1. AuBiOSe (P2$_{1}$), Te substitutional on Se ($\mathrm{Te_{Se}}$) (site 1 of 2), on 1 of 8 sublattice sites: GGA-PBEsol cell length a 5.654 angstrom, b 5.751 angstrom, unit-cell edge length c 10.38 angstrom, average distance from the impurity site to the 2 nearest atoms 2.617 angstrom, atomic volume change ΔΩ/Ω$_{0}$ 1.338 %
2. MnCoNi$_{2}$ (1 0 0) surface (I4/mmm), 5.2 Å slab: HSE06 electron work function 4.35 eV
3. D022 VPt$_{3}$ (I4/mmm), Sc substitutional on Pt ($\mathrm{Sc_{Pt}}$) (site 2 of 2), on 1 of 27 sublattice sites: r²SCAN cell length a 3.874 angstrom, unit-cell edge length c 7.925 angstrom, average distance from the impurity site to the 12 nearest atoms 2.789 angstrom, atomic volume change ΔΩ/Ω$_{0}$ 0.922 %
4. Fr5BrClI3 (Cm): HSE06 calculated E$_{gap}$ 4.49 eV